* a-Ga-Zn-O (cation ratio Ga:Zn = 1:1), O atom (bonded to 2 Ga and 1 Zn; 3.48 Å from the defect) at an O vacancy holding one H (charge +1; as H on metal; the missing O was bonded to 2 Ga and 1 Zn; nearest metals Ga at 1.8 Å, Ga at 2.7 Å, Zn at 3.0 Å, Zn at 3.5 Å and Ga at 3.6 Å): LAK on r²SCAN geometries (remark: such values missed their lab check; a learned potential made the glass) ¹⁷O C_Q 4.90 MHz
* diamond cubic Si (Fd3̄m), Se_Si–Zn_Si, charge +1, spin 1/2, about Cs symmetry, nucleus: Zn with 3 Si at 2.33 to 2.40 Å and 1 Se at 2.62 Å, part of the defect, 2.4 Å from the atom with the most spin: DD-PBE0 on HSE06 geometries (remark: probably depends on the cell's size; the isotropic part lacks core polarization) a_iso(⁶⁷Zn) -14.1 MHz, ⁶⁷Zn dipolar hyperfine coupling T (A∥ = a_iso + 2T) 8.29 MHz
* monoclinic HfO₂(1̄11) after fluorination to a coverage of 18.3 F/nm², one impact of a neutral 50 eV Kr atom, incident at 90° to the surface plane, undeflected path 1.14 Å from F and 1.30 Å from Hf, respectively 1.0 Å above and 0.5 Å below the highest host atom, depth positive below that atom, target temperature 0 K: r²SCAN molecular dynamics (remark: one trajectory, not a mean) projectile depth at 39.3 fs -0.54 angstrom, projectile depth at 44.7 fs -0.28 angstrom, projectile depth at 97.2 fs 0.22 angstrom, projectile depth at 160.2 fs -0.90 angstrom, projectile depth at 232.2 fs -2.79 angstrom, projectile depth at 274.2 fs -3.96 angstrom
* reaction TiCpCl3* + SiCl3* → TiCpCl2* + SiCl4* on Si-terminated C49-TiSi2(021) (axes a < c < b): rev-vdW-DF2 (remark: this method puts whole depositions too far uphill; an adsorbed state has a lower form, perhaps behind a barrier; the surface itself rearranges) ΔrE for separately adsorbed species -0.73 eV
* 4H-SiC(0001) terminated by one H per top-layer Si atom, after adsorption of 6.1 HF nm⁻², reaction HF(g) → HF(surface, split or whole), 0.98 nm² slab cell: RPBE//r²SCAN+rVV10 (remark: r2SCAN+rVV10 missed its lab check on metals; a rebuilt layer, which a real surface needn't reach; on the hexagonally stacked one of this polytype's two terraces) mean ΔE_rxn from zero up to this coverage -0.77 eV, avg. reaction energy, initial coverage 4.1 nm⁻², final coverage as stated -0.95 eV
* an extra Ga atom in densified amorphous SiO2, charge +2, Fermi level at mid-gap, mean over cells' lowest sites: r²SCAN+rVV10 on r²SCAN geometries (remark: not checked against measurements; the glass is a bond-switching model) solution energy relative to bulk Ga 3.41 eV, dissolution energy with respect to a free Ga atom 0.38 eV
* NiSi (Pnma), MnP-type phase, cell edges b < a < c, uniaxial strain ⊥ (010), laterally clamped: PBEsol (remark: not well converged with the k-mesh, so an early peak may not be real) tensile stress (true) at 1.2% extension 2.93 GPa, tensile stress (true) at 3% extension 7.02 GPa, tensile stress (true) at 6% extension 13.3 GPa, tensile stress (true) at 9% extension 19.0 GPa, tensile stress (true) at 12% extension 23.6 GPa
* a shorted capacitor of polar (Pca21) HfO2 (001) between W(110) electrodes, 8 cation planes thick, bcc W strained to fit the film, abrupt single-domain model, polarization counted from cubic fluorite, with 1/2 H added for each outermost cation at its top interface: PBEsol on r²SCAN+rVV10 geometries (remark: not checked against measurements) change in mean electron barrier of both interfaces on polarization reversal (Pup − P_down) -0.12 eV, net energy change on reversing the polarization from down to up -0.11 J/m^2
* gas-phase reaction Mo(N(CH3)2)4 + SiH(NH2)3 → MoH(N(CH3)2)3 + Si(NH2)3(N(CH3)2), second reactant: a molecular model of a hydride on nitride; surface modeled: silicon nitride: PW6B95-D3(BJ)//ωB97X-D3(BJ) (remark: not checked against measurements) ΔrH(298 K) 16.4 kJ/mol
* β-Si₃N₄, point defect Bi_Si, q = -1, Bi relaxed off-site to a vacancy–interstitial-like geometry, no electron–phonon scattering, defect density 1e20 cm⁻³, isotropic average: HSE06 (partly with r²SCAN force constants) + T-matrix and Boltzmann transport (remark: the same calculation in r2SCAN missed its lab check on dopants that give free carriers; the defect's scattering is probably a little low; this method makes the pure crystal's conductivity far too high; a defect's relative effect may be much too large) suppression of the phonon thermal conductivity at 300 K 75 %
* dissociation of SiH₃CH₃* into CH₃* and SiH₃* on the Si-terminated NiSi₂(111) slab precovered by PF₃ at 1.7 per nm², slab cell with a surface area of 1.15 nm²: r²SCAN+rVV10//rev-vdW-DF2 (remark: the same calculation in rev-vdW-DF2 missed its lab check on clean surfaces' barriers; it binds differently on the clean surface) transition-state destabilisation relative to the clean surface, both energies referenced to the gas (positive = less stable) -0.01 eV
* Si dangling bond (backed by three O) with As in place of the Si near the interface of SiO2 on Si0.75Ge0.25(110) strained to Si, distance from interface 2 into the amorphous SiO₂: 4.3 Å: r²SCAN (remark: one site in one model; not checked against measurements) passivation reaction energy (negative if exothermic) exchanging atoms with grey As and Si (Fermi level at mid-gap of Si0.75Ge0.25) 1.87 eV